Simulation summary

[DFT (r2SCAN)] Ru (P6₃/mmc, No. 194), Cd_Ru at the unstable stacking fault along the 1/3[11̄00] slip path on (0001) (remark: not checked against measurements; the reference site may not be converged): segregation energy at the site closest to the fault plane (negative = bound) = -0.866 eV, change in fault energy per 1% of sites, estimated for a dilute random solid solution = -36.2 mJ/m²